* intermetallic Mg4Ru2CuAg [P4/mmm, #123], 2/2 SL: rev-vdW-DF2 (remark: doubtful: it includes the strain energy of another functional's geometry) formation enthalpy -0.03 eV atom⁻¹
* Sr2Fe2As2N [C2/m, #12]: LDA formation enthalpy -0.91 eV atom⁻¹
* intermetallic CuIrAl4 [P4/mmm, #123], 1/1 SL: RPA@r2SCAN formation enthalpy -0.44 eV atom⁻¹
* cobalt aluminum gallium germanide Co2AlGaGe2 [P2_1/c, #14], 2/2 SL: r2SCAN formation enthalpy -0.18 eV atom⁻¹
* intermetallic ZrNbGa [P4/nmm, #129]: PET-MAD-S 1.6 (machine-learned potential) formation enthalpy -0.49 eV atom⁻¹
* TiWSi2O8 [Imm2, #44], 1/1 SL: MS1 (remark: doubtful: it includes the strain energy of another functional's geometry) formation enthalpy -2.46 eV atom⁻¹
* LiLuPdSi [F-43m]: HSE06 formation enthalpy -0.80 eV atom⁻¹
* NiSnSb2 [P3m1]: r2SCAN formation enthalpy 0.10 eV atom⁻¹
* Zr8Rh2CuAg [Pmmm], 1 + 1 superlattice: PET-OMAD-S (machine-learned potential) formation enthalpy -0.33 eV atom⁻¹
* NaCuClI [P3m1]: PET-OMat-S (machine-learned potential) formation enthalpy -1.03 eV atom⁻¹
* tungsten niobium selenide WNbSe4 [P-6m2, #187]: LDA (remark: doubtful: it includes the strain energy of another functional's geometry) formation enthalpy -0.72 eV atom⁻¹
* Zr3SiC [Cmcm]: r2SCAN-L (remark: doubtful: it includes the strain energy of another functional's geometry) formation enthalpy -0.85 eV atom⁻¹
* hafnium zirconium titanium germanide HfZrTi2Ge2 [P2_1/m, #11], 2/2 SL: rSCAN (remark: doubtful: it includes the strain energy of another functional's geometry) formation enthalpy -0.78 eV atom⁻¹
* tin zinc cadmium telluride Sn2ZnCdTe4 [P3m1, #156], 1/1 SL: r2SCAN+rVV10 formation enthalpy -0.25 eV atom⁻¹
* Mg2TiVIr2Zn2 [Pmn2_1, #31], 2/2 SL: SG4 formation enthalpy -0.31 eV atom⁻¹
* ordered YSn0.5Ge0.5 [C2/m, #12], 4/4 SL: r2SCAN+D3(BJ) (remark: doubtful: it includes the strain energy of another functional's geometry) formation enthalpy -0.95 eV atom⁻¹
* Sr2Ag2Pd2ZnGe3 [P-4m2, #115], 1/1 SL: HSE06 formation enthalpy -0.53 eV atom⁻¹
* intermetallic Ti2Rh [I4/mmm, #139]: HSE06 (remark: doubtful: it includes the strain energy of another functional's geometry) formation enthalpy -0.77 eV atom⁻¹
* BaSrHgSn [P4/mmm], 1 + 1 superlattice: HSE06 (remark: doubtful: it includes the strain energy of another functional's geometry) formation enthalpy -0.62 eV atom⁻¹
* Ti2Pd3Pt3 [R-3m], 1 + 1 superlattice: LDA (remark: doubtful: it includes the strain energy of another functional's geometry) formation enthalpy -0.79 eV atom⁻¹
* BaSrCd2Bi2H2 [P4mm, #99], 1/1 SL: r2SCAN formation enthalpy -0.60 eV atom⁻¹
* A15 Nb3Sb: PET-OMat-S (machine-learned potential) formation enthalpy -0.26 eV atom⁻¹
* Zr2PdAuGa2 [P-6m2], 1 + 1 superlattice: r2SCAN formation enthalpy -0.70 eV atom⁻¹
* intermetallic La2Pd2Ag [Cmmm, #65]: r2SCAN formation enthalpy -0.70 eV atom⁻¹